Simulation summary

crystal  system  functional  remark  energy required for removal at the least strongly held site found, any ligands being taken from the surface [eV]
hydroxylated anatase TiO₂(001) with 4.7 × 10¹⁴ terminal OH cm⁻² and 4.7 × 10¹⁴ adsorbed HF cm⁻²  removal of one surface atom as H2O(g), in-plane supercell area: 1.28 nm2  r²SCAN+rVV10  not checked against measurements; a rebuilt layer, which a real surface needn't reach; an upper bound  0.98
HCl-adsorbed rutile SnO₂(110) (surface density 1.6 HCl nm⁻², no preadsorbed species)  removal of one surface atom as H2O(g), in-plane supercell area: 1.29 nm2  RPBE//r²SCAN+rVV10  not checked against measurements; an upper bound; sensitive to the slab's thickness  3.92
Mo(110)-(2×1)-O (0.5 ML, threefold hollow sites) after adsorption of 21.5 F atoms/nm²  removal of one surface atom as MoF(g), in-plane supercell area: 1.12 nm2  r²SCAN+rVV10  not checked against measurements; a rebuilt layer, which a real surface needn't reach; an upper bound  5.64
H/Rh(111) with 12.1 H atoms nm⁻² adsorbed on the originally clean surface  removal of one surface atom as Rh(g), in-plane supercell area: 0.75 nm2  rev-vdW-DF2//r²SCAN+rVV10  not checked against measurements; an upper bound; its electronic state is in doubt; r2SCAN+rVV10's magnetism here may be an artefact  7.27
Br/Ir(111) with 1.3 Br atoms nm⁻² adsorbed on the originally clean surface  removal of one surface atom as Ir(g), in-plane supercell area: 0.76 nm2  r²SCAN+rVV10  not checked against measurements; an upper bound  9.00
restructured a-Al₂O₃ with F after adsorption of 5.4 HF molecules per nm²  removal of one surface atom as AlF3(g), in-plane supercell area: 1.11 nm2  r²SCAN+rVV10  not checked against measurements; a rebuilt layer, which a real surface needn't reach; an upper bound; one patch of a glass that a learned potential made  3.67
clean (110) surface of InP following HCl adsorption to a coverage of 6.1 molecules/nm²  removal of one surface atom as PCl3(g), in-plane supercell area: 1.47 nm2  rev-vdW-DF2//r²SCAN+rVV10  not checked against measurements; a rebuilt layer, which a real surface needn't reach; an upper bound  3.69
hydroxylated (101) surface of α-cristobalite SiO₂, initially with 4.9 single silanol groups nm⁻², after adsorbing 3.7 HCl nm⁻²  removal of one surface atom as H2O(g), in-plane supercell area: 1.63 nm2  rev-vdW-DF2//r²SCAN+rVV10  not checked against measurements; an upper bound  1.03